Calculated properties

crystal & symmetry & case & method & remark & result \\
\hline
hydrogen-passivated Si(100)-2×1 surface with one H bonded to each dimer Si atom & - & reaction Si-H* + AlMeCl2 → Si-AlCl2* + CH4 (ligand exchange on a hydrogen-ended surface), 1.18 nm² surface cell & HSE06-D3(BJ)//r²SCAN+rVV10 with a CCSD(T) cluster correction & not checked against measurements & E(pre-reaction complex) − E(surface) − E(gas-phase reactant) -0.71 eV; ΔE from infinitely separated reactants to infinitely separated products -0.68 eV; energy of reaction with all products still adsorbed, relative to the isolated reactants -0.84 eV; ΔE for desorption of the volatile product 0.16 eV \\
Ti(0001) with one top-layer Ti atom replaced by Ag & - & - & BEEF-vdW on rescaled rev-vdW-DF2 geometries & the same calculation in rev-vdW-DF2 missed its lab check on pure metals; magnetic, but relaxed without spin & substitution energy of Ag for Ti relative to bulk Ag and bulk Ti -0.57 eV; solute segregation energy (zero at the corresponding site 4.5 Å deep, negative where this site is more stable) -0.90 eV \\
Sn at the (10-13)[1-210] symmetric tilt grain boundary in hcp Ru & - & one solute atom per 0.67 nm² & DFT-PBEsol & the same calculation in r2SCAN missed its lab check & energy change on moving the solute from a substitutional site in bulk Ru to the most stable segregation site -0.85 eV \\
gaseous CrH2 & - & name: chromium dihydride & binary-encounter-Bethe (BEB) theory on Hartree-Fock orbitals with an ωB97M-V threshold & not checked against measurements; its ionization threshold is unsure & ionization rate constant K_iz for Maxwellian electrons at T_e = 2 eV 3.1e-16 m³/s; ionization rate constant K_iz for Maxwellian electrons at T_e = 3 eV 2.1e-15 m³/s \\
bare Au(111) surface & - & ordered monolayer of the sulfonic acid C4H10O3S (R-SO3H → RSO3* + ½ H2, R = butyl), packing density 4.58 molecules/nm², 1 per supercell & rev-vdW-DF2 & this kind of calculation missed its lab check; such tilts were far too large; without the herringbone reconstruction & cant angle of the chains from the surface normal 41 ° \\
cubic Sc2O3 & Ia-3 & Mg migration by the vacancy mechanism, path: the lowest for long-range travel, on Sc's site, paired with a vacancy of Sc, charge -4 & DFT-HSE06 & the pair may not be bound; a rival form or path lies close; not checked against measurements & minimum eigenvalue of ΔP_ij = P_ij(saddle) − ⟨P_ij(ground state)⟩, averaged over orientations, P being the elastic dipole tensor (positive for expansion) -4.1 eV; intermediate principal value of the saddle-point elastic dipole tensor relative to the orientation-averaged ground state (positive = expansive) 4.4 eV; maximum eigenvalue of the elastic dipole difference P_saddle − ⟨P_gs⟩, with ⟨ ⟩ the average over orientations (positive = expansive) 11.8 eV \\
aqueous [Ce(CH3O3S)(H2O)8]²⁺ ion & - & tricapped trigonal prismatic, doublet, ligand bound by 1 sulfuryl O; ligand, in any protonation state: methanesulfonate & ωB97M-V/SMD//B3LYP-D4 with no outer waters & - & IAO partial charge of Ce 1.47 e; intrinsic atomic orbital charge on the methanesulfonate ligand -0.70 e; IAO group charge averaged over the water ligands 0.15 e; IAO partial charge of the most positively charged hydrogen atom 0.428 e; spin population on Ce 1.01 \\
H* on Al-terminated RuAl(100) pre-covered with 20.5 H nm⁻² & - & 1.07 nm² surface supercell & optB88-vdW//rev-vdW-DF2 & the same calculation in rev-vdW-DF2 missed its lab check on clean surfaces & formation energy relative to H2(g) -0.14 eV; change in adsorbate binding energy from the clean surface (positive = weakened, negative = strengthened) 0.11 eV \\
amorphous In-Ga-Zn oxide (In:Ga:Zn = 1:3:6) & - & Zn atom (neighbours O at 1.98, 2.02 and 2.04 Å; H at 1.67 Å; nearest metal Zn at 2.86 Å; 1.67 Å from the defect) at an O vacancy holding one H (charge -1; as H on metal; the missing O was bonded to 1 Ga and 3 Zn; nearest metals Zn at 1.5 Å, Ga at 1.7 Å, Zn at 2.0 Å, Zn at 2.3 Å and Ga at 3.4 Å) & LAK on r²SCAN geometries & such values missed their lab check; a learned potential made the glass; metals trap two of the electrons, and in HSE06 such forms are almost never as stable as charge +1 & ⁶⁷Zn quadrupole coupling constant (C_Q) 26.0 MHz; asymmetry parameter of the nuclear quadrupole interaction 0.36 \\
H-covered GaN(10-10) at a coverage of 6.1 H atoms/nm², starting from the clean surface & - & surface unit cell of 0.99 nm² & r²SCAN+rVV10 & - & initial-state mean Bader charge of the surface nitrogen atoms that go on to bond 1 added H -1.59 e; avg. Bader partial charge, surface N carrying 1 added H, after modification -1.49 e; ⟨d(N–Ga)⟩ of the intact back bonds before modification for surface N bonded to 1 of the added H atoms 1.858 Å; mean d(N–Ga) of intact back bonds, post-modification, surface N with 1 added H 1.950 Å \\
monolayer of MoS2 & - & one impact of a neutral 25 eV Xe atom, incident along the normal, aimed at a point 0.1 Å from the highest Mo atom, on a line that passes 1.77 Å from S at the top and 1.80 Å from S at the top, slab at 0 K & r²SCAN molecular dynamics & one trajectory, not a mean & final E_k(remaining atoms) at t = 700 fs 6.53 eV; rise in the system's potential energy when the run ends at 700 fs 7.15 eV; accumulated damping loss E_damp to the surrounding solid at the last time step (t = 700 fs) 5.70 eV \\
TiN(001)–amorphous ZrO2–TiN(001) junction with O added at an areal density of 5.2 nm⁻² & - & N atom (bonded to 6 Ti at 2.07 to 2.15 Å; 3.0 Å from the defect's centre; 2.2 Å into the electrode from the electrode's other outer plane) at O on N's site (4.3 Å into the electrode from the electrode's outer plane) in a stack & PBEsol ΔSCF on r²SCAN geometries & atoms' shifts narrowly missed their lab check; one small model of the interface & N 1s XPS peak position in binding energy (E_F = 0, calibrated to one measured peak) 397.43 eV; N 1s core-level shift (CLS) referenced to the mean binding energy within the electrode in the absence of the defect -0.06 eV; initial-state contribution to the N 1s core-level shift relative to the mean line position inside the electrode without the defect -0.09 eV; final-state contribution to the N 1s core-level shift relative to the mean line inside the electrode without the defect 0.03 eV \\
Sc-P co-doped m-HfO2 (P21/c), 6.25 cat% Sc and 6.25 cat% P & - & unstressed, disorder represented by a single Hf28Sc2P2O64 quasirandom cell & DFT-PBEsol & not checked against measurements & ΔE relative to the polar Pca2_1 phase -68.9 meV per formula unit \\
CO/m-ZrO2(-111), hydroxylated (terminal OH: 2.3 nm⁻², bridging OH: 2.3 nm⁻², H2O: 2.3 nm⁻²) & - & molecular adsorption, coverage 0.75 nm⁻² & HSE06-D3//r²SCAN+rVV10 & not checked against measurements & adsorbate binding energy E_b (more negative = stronger binding) -0.46 eV \\
bare InP(110) & - & Ru atom (in O3Ru; bonded to 3 O, and to In of the surface) of reacted RuO4 (split into O3Ru (on In and P) and O (on In and P)), coverage 0.68 per nm² & r²SCAN+rVV10 & other products may be lower & shortest Ru–O bond 1.71 Å; d_max(Ru–O) 2.06 Å; r(Ru_ads–In_surf) 2.81 Å; height above the topmost non-hydrogen atom of the adsorbate-free surface 0.8 Å \\
(Bi, H) co-doped anatase TiO2 (1 Bi_Ti + 1 H_i in 16 f.u.) & - & stress-free Pm cell, most stable ordering found, in the frame of the ideal anatase cell with a ≤ b & PBEsol on r²SCAN+rVV10 geometries & not checked against measurements & avg. O Born effective charge (BEC, aa component) -3.18 e; average O Born charge Z* parallel to b -3.08 e; mean oxygen Born dynamical charge along c -2.76 e; avg. H Born effective charge (BEC, aa component) 0.68 e; average H Born charge Z* parallel to b 0.43 e; mean hydrogen Born dynamical charge along c 0.36 e \\
gaseous Ir(C2H4) & - & name: (ethylene)iridium & G0W0@ωB97X-D3(BJ)//ωB97X-D3(BJ) & not checked against measurements & ionisation energy of occupied level 13, counted from the highest, degenerate levels grouped 19.6 eV; ionisation energy of occupied level 14, counted from the highest, degenerate levels grouped 24.2 eV \\
the reaction MoO2Br2* → MoO2Br* + Br* on Si-terminated Mo3Si(110) precovered with 5.9 I per nm² & - & 1.35 nm² cell & RPBE//rev-vdW-DF2 & the layer rearranges into a higher form than its reference, and a lower one may exist; the barrier may be far too high, as the path may not begin at the reactant's lowest pose; only an estimate, as no saddle converged; the reactant is unbound in this method, so this means little & activation barrier relative to the adsorbed reactant 0.38 eV \\
hydroxylated (-111)-oriented monoclinic HfO2 surface with 2.3 × 10¹⁴ terminal and 2.3 × 10¹⁴ bridging OH per cm² & - & band of the Hf-O stretch of OH bonded to two Hf (mixed with the antisymmetric Hf-O stretch of O bonded to three Hf and Mo; one mode per cell) at the reacting site after the step O-H* + MoF6 → O-MoF5* + HF, 1.3 nm² supercell & r²SCAN+rVV10 & other bonds also changed, which the equation doesn't show; the product may have lower forms; less sure, as it couples to atoms that were held & portion of the band attributable to the stated motion 67 % \\
dissociation step *Rh(CH2CHCH2)(CO)2 → *Rh(CH2CHCH2)(CO) + *CO on O/Rh(211) with 7.5 O atoms per nm² already on the surface & - & 1.07 nm² surface supercell & rev-vdW-DF2 & the layer rearranges into a higher form than its reference, and a lower one may exist & Rh–C distance in the transition state, breaking bond 2.50 Å; ν‡ (magnitude of the imaginary frequency, fixed slab) 129 cm-1; net Bader charge of the adsorbate at the transition state -0.04 e; E_ZPE(TS) − E_ZPE(IS) -0.04 eV \\
amorphous SiO2 with 4.1 OH per nm² & - & band of the Hf-N stretch of N bonded to two C and Hf (mixed with the N-C stretch of CH3 bonded to N; one mode per cell) at the reacting site before the step (O)2Hf(NEtMe)2* + H2O → (O)2Hf(NEtMe)(OH)* + HNEtMe (earlier: Hf(NEtMe)4 binds at O-H and loses NEtMe as HNEtMe, then the grafted group loses NEtMe as HNEtMe to another O-H), 1.5 nm² cell & DFT-PBEsol & one small patch, and a learned potential made the glass & mean length of the bonds involved in the stretch 2.027 Å \\
Zr silicate Zr-O scission by HF with H3O⁺ (aqueous, cluster model Zr(OSiH3)2(OH)-OSiH3) & - & microsolvated by 3 additional H2O, c(preassociated etchant) = 1 mol/L, entering ligand first adds to the metal center & ωB97M-V/SMD//B3LYP-D4 & this method missed its lab check; includes the metal's uptake of water; the metal may hold too few waters; forms with a further bridge, which can be much lower, were left out & ΔE_elec of the reactant complex vs. separated reactants -144.9 kJ/mol; E_el(TS1, Zr-F formation) − E_el(separated reactants) -119.5 kJ/mol; electronic energy of the first intermediate (bond intact, new non-water ligand on the metal) relative to the separated reactants -124.4 kJ/mol; electronic energy of TS2 (2 H transfers) relative to the separated reactants -125.5 kJ/mol; E_el(INT2) − E_el(separated reactants) with the bond intact and a new non-H2O ligand on the metal -173.3 kJ/mol; INT3 ΔE_el vs. isolated reactants (bond intact, new non-water group bound to the metal) -174.4 kJ/mol \\
w-AlN & - & Mg dopant on an Al site adjacent to a Mg dopant on an Al site, charge 0, spin 1, about Cs symmetry, nucleus: Al with 4 N at 1.89 to 1.90 Å, 5.76 Å from the atom with the most spin & r²SCAN on HSE06 geometries & - & quadrupole coupling constant C_Q(²⁷Al) 1.32 MHz; Voronoi atomic spin population ρ -0.004 electrons \\
polar o-phase (Pca21) ZrO2 (111) film with 6 layers of metal ions and vacuum on both sides & - & P ∥ c, 1 × (OH⁻ at +P, H⁺ at −P), 2 Y_Zr + 1 V_O per 46 Å² cell, dopants in the −P surface cation layer & r²SCAN+rVV10 & not checked against measurements; includes a lasting rearrangement of the host & E_sol (from bixbyite Y2O3, releasing m-ZrO2) -0.424 eV per Y \\
Pt(PF3)2 on the Si-terminated PtSi(011) surface (axes b < a < c) with a precoverage of 10.1 Si per nm² & - & 1.58 nm² surface supercell & RPBE//rev-vdW-DF2 & the same calculation in rev-vdW-DF2 missed its lab check on clean surfaces & formation energy ΔE_f with respect to solid platinum and gaseous HF, PH3 and H2 -4.05 eV; change in adsorbate binding energy from the clean surface (positive = weakened, negative = strengthened) -0.25 eV \\
a shorted capacitor of polar (Pca21) Hf0.5Zr0.5O2 (001) between TaC(110) electrodes & - & 8 cation planes thick, ordered alloy, rock-salt TaC strained to fit the film, abrupt single-domain model, polarization counted from cubic fluorite, at the interface that the polarization points toward & r²SCAN+rVV10 & not checked against measurements; the film reconstructed here & areal density of contacts between hafnium in the film and tantalum in the electrode 13.9 per nm²; length of the shortest contact between hafnium in the film and tantalum in the electrode 3.04 Å; mean contact distance between the film's hafnium and the electrode's tantalum atoms 3.32 Å \\
SiH4(a) → SiH3(a) + H(a) on Si-terminated t-WSi2(112) predosed to a coverage of 18.5 W atoms/nm² & - & 1.24 nm² surface supercell & RPBE//rev-vdW-DF2 & the surface itself rearranges; the layer rearranges into a higher form than its reference, and a lower one may exist; the layer is metastable; only an estimate, as no saddle converged; it binds differently on the clean surface & ΔΔE_TS (covered − clean, each vs. gas phase) -2.50 eV \\
aqueous cleavage of the Si-O bond of Si(OH)3-OPO(OH)2 (a cluster model of phosphosilicate glass) by HF2⁻ with NH4⁺ & - & extra explicit H2O: 3, etchant: 1 mol/L, preassociated, mechanism: associative & B3LYP-D4/C-PCM & this method missed its lab check & Gibbs energy change at 25 °C on going from the structure at the foot of the ωB97M-V barrier to the one at its top 43.9 kJ/mol \\
clean W(110) dosed with 7.1 Cl atoms per nm² & - & one impact of a neutral 25 eV Ar atom, 0° incidence, line of flight 1.48 Å from Cl located 1.9 Å above the top and 0.57 Å from W located at the top, surface temperature 0 K & RPBE on r²SCAN geometries & not checked against measurements; one trajectory, not a mean & E_final − E_initial (relaxed slab + outgoing species at rest vs. untouched slab + free projectile) 1.80 eV \\
a-InGaZnO4 slab with a surface OH concentration of 6.9 per nm² & - & reaction O-H* + GaEt3 → O-GaEt2* + C2H6 (first ligand exchange), 1.16 nm² surface cell & r²SCAN+rVV10 & one patch of a glass that a learned potential made & top of the slab's occupied states referenced to vacuum after the step once any gaseous product has left -5.86 eV; position of the reacted slab's lowest empty electronic state relative to E_vac after release of any product gas -4.11 eV; μ_after − μ_before for the surface in this step (per cell, outward component, without any gaseous product) -0.06 e Å \\
SiO2 on Si0.5Ge0.5(001) strained to Si & - & Si atom (bonded to 1 H at 1.67 Å, 1 O at 1.70 Å, 2 Si at 2.31 to 2.32 Å and 1 Ge at 2.36 Å; bonded to the added H; 2.5 Å into the Si0.5Ge0.5 from the interface) at interstitial H (charge -1; 3.3 Å into the Si0.5Ge0.5 from the interface) in a stack & r²SCAN ΔSCF on HSE06 geometries & atoms' shifts narrowly missed their lab check; one small model of the interface; the alloy is an ordered stand-in; the frozen core made Si's shifts 12% too large in test molecules & XPS binding-energy shift of Si 2p from the same atom's defect-free value -0.98 eV \\
β-Si3N4(0001) with 6.0 NH2 and 6.0 NH per nm² & - & reaction N-SiH2(NHtBu)* + NH2 → N-SiH(NHtBu)* + NH3 (hydrogen abstraction by a radical; following N-H* + SiH2(NHtBu)2 → N-SiH2(NHtBu)* + tBuNH2; the grafted Si is bonded to one NH of the surface), 1.50 nm² cell & RPBE//r²SCAN+rVV10 & not checked against measurements & E_a (from the adsorbed state) -0.05 eV; ΔE_TS (vs. separated reactants) -0.05 eV; reverse activation energy relative to the adsorbed products 0.86 eV; effective activation barrier E_eff (maximum height of any state above any preceding state, desorption included) 0.00 eV \\